{"formula": "InGaZnO4 (amorphous)", "case": "In atom (with a share of the trapped electrons; neighbours O at 2.14, 2.17, 2.19, 2.21 and 2.24 Å; nearest metal Ga at 2.74 Å; 4.63 Å from the defect) at interstitial H (charge -1; as a hydroxyl; nearest metals Ga at 2.5 Å, Ga at 2.7 Å, In at 2.8 Å, Ga at 3.2 Å and Zn at 3.2 Å)", "xc": "DFT (r2SCAN)", "remark": "such values missed their lab check, which had only other elements; a learned potential made the glass; it may ionize in a larger cell; metals trap two of the electrons, and in HSE06 such forms are almost never as stable as charge +1; includes a lasting rearrangement of the glass", "¹¹⁵In C_Q [MHz]": 165, "EFG tensor asymmetry": 0.71}